Computed values

At the DFT (r2SCAN) level, O_i point defect near the interface of a-HfO2 on a-In2O3 (3.1 Å into the amorphous HfO2 from interface 1, bonded to 3 Hf at charge 0, bonded to 3 Hf at charge -2) (remark: one site in one model; includes a wider rearrangement of the stack; the defect moves or rebonds away from this site; not converged with the cell's size; its depth differs with its charge; the same calculation in HSE06 missed its lab check) shows a defect level (0/-2) above EV of a-In2O3 of 0.72 eV.